LDA run on AlGeSrZn2 in I4mm finished: formation enthalpy = -0.4 eV/atom
PBEsol run on BiSbSe5Sn2 in Cm finished: formation enthalpy = -0.3 eV/atom
r2SCAN run on BaLi4Sb2 in R-3m finished: formation enthalpy = -0.9 eV/atom
SCAN run on Al2Se3Te2Zn2 in P-3m1 (remark: doubtful: it includes the strain energy of another functional's geometry) finished: formation enthalpy = -0.6 eV/atom
HSE06 run on Al2InO6Sc in P-3m1 finished: formation enthalpy = -2.9 eV/atom
r2SCAN run on AsO6PSc2 in R3m finished: formation enthalpy = -2.6 eV/atom
optB88-vdW run on As3In5P2 in R3m (remark: doubtful: it includes the strain energy of another functional's geometry) finished: formation enthalpy = -0.2 eV/atom
r2SCAN run on Hg2Se3TeZn2 in P3m1 finished: formation enthalpy = -0.5 eV/atom